DFT results

| formula | symmetry | case | theory | remark | result | expt. |
|---|---|---|---|---|---|---|
| CdMgSTe | R3m, No. 160 | +1% biaxial strain in the (10-10) plane | PBE | - | lowest optical phonon frequency at Γ (imaginary shown as negative) 54.05 cm^-1 | - |
| GeIn2Te4 | - | sheet, -1.5% biaxial strain in its plane | PBEsol | - | electronic DOS in a window of about ±0.2 eV centered on the Fermi energy 0.238 states/eV per atom; E_strain 3.540 meV per atom; average in-plane stress (tensile positive) -1.802 N/m | - |
| ordered Sn0.2Si0.8 | R3m, No. 160 | +2.4% biaxial strain in the (0001) plane | PBEsol | - | cell parameter a 4.088 Å; lattice parameter c 48.63 Å; mass density 3.271 g/cm³; mean nearest-neighbour distance 2.409 Å; minimum first-shell coordination distance d_min of Sn 2.542 Å; longest Sn–X distance (X = first-shell neighbor) 2.598 Å | - |
| Na4HgTl3 | P-4m2, No. 115 | - | PET-OMAD-S (machine-learned potential) | - | incompressibility 22 GPa | - |
| TiSiC2 | P3m1 | P3m1 order with 12% unlike pairs | rev-vdW-DF2 | doubtful: it includes the strain energy of another functional's geometry | E_f -0.20 eV/atom | - |
| SnCSi2O8 | C2, No. 5 | -2.25% biaxial strain in the (001) plane | PBE | doubtful | orientationally averaged effective hole mass (harmonic average) 3.613 m_e | - |
| Mn5Si3-type Y5Si3 | - | -1.5% uniaxial strain along [0001] | PBEsol | - | calculated energy gap 0.00 eV | unstrained Y5Si3 (P63/mcm): band gap 0 eV (a metal, no gap) |
| HfNbTi2O8 | Cm, No. 8 | +1.5% biaxial strain in the (001) plane, other dimensions held | PBE | - | E_strain 6.902 meV per atom; direction-averaged in-plane stress σ_ip (positive for tension) 5.249 GPa | - |